crystal & system & method & remark & result \\
\hline
free pair of neutral cesium and platinum atoms & Cs → Pt (at rest), vs. E$_{lab}$, classical scattering on the repulsive part of V(r), lowest state found & scalar-relativistic r2SCAN & not checked against measurements & S$_n$(E = 168 eV) 463 eV Å²; S$_n$(E = 504 eV) 937 eV Å²; S$_n$(E = 1681 eV) 1840 eV Å²; S$_n$(E = 5044 eV) 3100 eV Å² \\
free pair of neutral silver and platinum atoms & Ag → Pt (at rest), vs. E$_{lab}$, classical scattering on the repulsive part of V(r), lowest state found & scalar-relativistic r2SCAN & not checked against measurements & S$_n$(E = 155 eV) 385 eV Å²; S$_n$(E = 466 eV) 761 eV Å²; S$_n$(E = 1553 eV) 1480 eV Å²; S$_n$(E = 4659 eV) 2520 eV Å² \\